Simulation summary

When Mg3ZnCd2Se3Te3 (space group Cm) is calculated with LDA+U (remark: doubtful: it includes the strain energy of another functional's geometry), the E_mix (ref. MgCdSeTe and MgZnSeTe, both R3m) is -1.665 meV/atom. When a neutral Co-on-Al antisite defect (next to 10 Al and 1 Fe) in Al12CoFe (space group No. 38) (vs. pure elements, 28 atoms/cell) is calculated with DFT (PBEsol), the formation energy is -1.20 eV. We ran HSE06 hybrid DFT on substitutional Zn on the Cr site in CrNa3H6 (space group No. 148) (sublattice concentration 1/7) (remark: doubtful: it includes the strain energy of another functional's geometry) and found that its substitution energy is 3.34 eV. When a (111)-oriented slab of RhMn3 (around 8 Å in thickness) is calculated with r2SCAN meta-GGA, the electron work function is 5.01 eV. When Ti substituting for Al in β1-Cu3Al (space group Fm-3m) (1 in 8) is calculated with r2SCAN meta-GGA (remark: doubtful), the substitution energy is 1.06 eV. We ran r2SCAN meta-GGA on substitutional Mo on the Hf site (13-fold site) in Ga2CoHf6 (space group No. 189) (5.56% Mo-doped) and found that its density of states N(E) averaged over approximately EF ± 0.4 eV is 0.868 states/eV per atom. When substitutional Sr on the Ca site in Ni3CaSi2 (space group No. 191) (sublattice concentration 1/6) is calculated with DFT (PBEsol), the density of states N(E) averaged over approximately EF ± 0.4 eV is 0.554 states/eV per atom. We ran DFT (PBEsol) on V3Cr3Pd2 (space group R32) and found that its E_mix (ref. V3Pd and Cr3Pd, both Pm-3n) is -8.651 meV/atom, its Poisson's ratio (Voigt–Reuss–Hill average) is 0.184, its vL (polycrystal) is 5.158 km s⁻¹, its aggregate shear-wave velocity VS is 3.210 km s⁻¹ and its Debye temperature from elastic wave velocities is 449.4 K.